Calculated properties

TaMnSe5 [P21/m], +1.5% uniaxial strain along [010] by r2SCAN+rVV10 (remark: not the ground state) -> magnetic moment per atom 0.6 Bohr magnetons per atom
SrMnAgP [P4/nmm] by DFT-r2SCAN -> magnetic moment per atom 0.6 Bohr magnetons per atom
SnReS4 [P2/m], on the lattice of SnReSe4 by rev-vdW-DF2 -> magnetic moment per atom 0.2 Bohr magnetons per atom
Eu2BiSb2 [Immm] by PBEsol+U+SOC -> magnetic moment per atom 2.8 Bohr magnetons per atom
pyrochlore Y2Mo2O7, -1% biaxial strain in the (001) plane by DFT-r2SCAN -> magnetic moment per atom 0.4 Bohr magnetons per atom
Ta5Mn4Co [P4/mmm] by DFT (LDA) -> magnetic moment per atom 0.1 Bohr magnetons per atom
CaCoSb2 [P4/nmm], at 6 GPa by DFT-PBEsol -> magnetic moment per atom 0.1 Bohr magnetons per atom
Sr2Rh4NiP3 [P-4m2] by DFT-r2SCAN -> magnetic moment per atom 0.1 Bohr magnetons per atom